Computed values

Sr₃MgRu₂O₉ (space group P2₁/c, monoclinic) was studied in r2SCAN, where its largest spin moment within a sphere equals 1.41 μB and its best other order less best altermagnet equals -14 meV per magnetic atom.
potassium hexafluoromanganate(IV) (space group Fm-3m, cubic) was studied in r²SCAN+U, where its largest spin moment within a sphere equals 2.50 μB.
Within r²SCAN+U, K₂NpI₄Cl₂ (space group C2/m, monoclinic) is found to have a largest spin moment within a sphere of 2.95 μB.
Within r2SCAN, Y₁₃In₂ (space group P-1, triclinic) is found to have a largest spin moment within a sphere of 0.23 μB.
Within r²SCAN+rVV10, ReTe2Cl12 (space group P-1) is found to have a largest spin moment within a sphere of 1.75 μB.
Within r²SCAN+rVV10, Rb₂NpSnSe₄ (space group P2/m, monoclinic) is found to have a largest spin moment within a sphere of 3.14 μB.
Within r2SCAN, Sc3CoNi (space group Pmmn) is found to have a largest spin moment within a sphere of 0.94 μB.
Within r2SCAN, La₂VN₃ (space group Immm, orthorhombic) is found to have a largest spin moment within a sphere of 0.44 μB.
V(C₄O₄)F·2H₂O (space group P2₁/c, monoclinic) was studied in r²SCAN+U+rVV10, where its largest spin moment within a sphere equals 1.50 μB and its best other order less best altermagnet equals -19 meV per magnetic atom.
SrLa₂Fe₆Si₆ (space group I4/mmm, tetragonal) was studied in r2SCAN, where its largest spin moment within a sphere equals 2.44 μB.
Within r²SCAN+rVV10, KCeAuTe₃ (space group P2₁/m, monoclinic) is found to have a largest spin moment within a sphere of 0.40 μB.
PdSeF₆ (space group R-3, rhombohedral) was studied in r2SCAN, where its largest spin moment within a sphere equals 1.39 μB.